- ZnTe<sub>0.875</sub>Se<sub>0.125</sub>/Cd<sub>0.5625</sub>Mg<sub>0.4375</sub>S<sub>0.1875</sub>Se<sub>0.8125</sub> interface, strained to InP (001): HSE06 with spin–orbit coupling E<sub>c</sub>(Cd0.5625Mg0.4375S0.1875Se0.8125) - E<sub>c</sub>(ZnTe0.875Se0.125) -0.893 eV, E<sub>v</sub>(ZnTe0.875Se0.125) - E<sub>v</sub>(Cd0.5625Mg0.4375S0.1875Se0.8125) 1.27 eV, calculated bandgap of ZnTe0.875Se0.125 1.92 eV, calculated bandgap of Cd<sub>0.5625</sub>Mg<sub>0.4375</sub>S<sub>0.1875</sub>Se<sub>0.8125</sub> 2.30 eV
- Mg<sub>0.6875</sub>Cd<sub>0.3125</sub>S/In<sub>0.0625</sub>Al<sub>0.4375</sub>Ga<sub>0.5</sub>As<sub>0.8125</sub>P<sub>0.1875</sub> interface, strained to Zn<sub>0.125</sub>Mg<sub>0.875</sub>S (110): HSE06 with spin–orbit coupling (remark: this method failed a lab check: barrier for electrons) E<sub>c</sub>(In0.0625Al0.4375Ga0.5As0.8125P0.1875) - E<sub>c</sub>(Mg0.6875Cd0.3125S) 0.291 eV